TaRhPt in P63/mmc by r2SCAN => enthalpy of formation -0.6 eV atom⁻¹
Ta2CSb in P63/mmc by optB88-vdW => enthalpy of formation -0.3 eV atom⁻¹
Sn₃S₂Se₂Te₂ in P3m1, trigonal by BEEF-vdW => enthalpy of formation -0.2 eV atom⁻¹
Mg2V2I3Br5 in Cm by PET-OMat-S+D3(BJ) (machine-learned potential) (remark: not the ground state) => enthalpy of formation -1.3 eV atom⁻¹